{"compound": "reaction RhCp(CO)2* → Rh(CO)2* + (Cp)* on Rh(100)", "method": "RPBE//rev-vdW-DF2", "remark": "an adsorbate's ring lies on the surface, and has nearly left its metal", "reaction barrier measured from the adsorbed reactant [eV]": 0.03}
{"compound": "CH3CH(CH3)OH* → CH3CH(CH2)OH* + H* on Ir(111) precovered with 2.9 CH2CHCH2/nm²", "system": "1.03 nm² cell", "method": "optB88-vdW//rev-vdW-DF2", "remark": "the same calculation in rev-vdW-DF2 missed its lab check on clean surfaces' barriers; the layer rearranges into a higher form than its reference, and a lower one may exist", "reaction barrier measured from the adsorbed reactant [eV]": 0.99, "transition-state energy relative to that on the clean surface, both referenced to the gas phase [eV]": 0.52}
{"compound": "*RuH2(PF3)4 → *RuH(PF3)4 + *H on Ru(0001) predosed with oxygen to 7.5 atoms nm⁻²", "system": "1.59 nm² cell", "method": "optB88-vdW//rev-vdW-DF2", "remark": "the same calculation in rev-vdW-DF2 missed its lab check on clean surfaces' barriers; an adsorbed state may be short-lived; it may split as it lands", "reaction barrier measured from the adsorbed reactant [eV]": 0.54}
{"compound": "H abstraction from CH3CH(CH3)OH* forming CH3CH(CH3)O* and H* on Mo(110) functionalized with 2.3 acac per nm²", "system": "1.75 nm² cell, acac: acetylacetonate", "method": "RPBE//rev-vdW-DF2", "remark": "the layer has a lower arrangement that the search missed; the reactant is unbound in this method, so this means little", "reaction barrier measured from the adsorbed reactant [eV]": 0.11}